Simulation summary

| Crystal | System | Method | Remark | O K-edge XANES onset energy at σ = 0.25 Mb [eV] | E_centroid (O K-edge XAS, 528–548 eV) [eV] | 1st peak energy in O K-XANES (of 3 peaks) [eV] | O K-edge absorption peak energy (2nd of 3 peaks) [eV] | hν at O K-edge XAS peak 3 of 3 [eV] |
|---|---|---|---|---|---|---|---|---|
| amorphous InGaZnO4 | O atom (neighbours Ga at 1.85 Å (which has 4 O), In at 2.13 Å (5 O), In at 2.22 Å (6 O)), defect-free, quenched sample 1, rearranged to a lower form, 1 eV broadening, energy scale calibrated to ZnO's measured peak | r²SCAN with a full core hole | such values missed their lab check; a learned potential made the glass | 531.49 | 538.37 | 533.1 | 535.8 | 539.5 |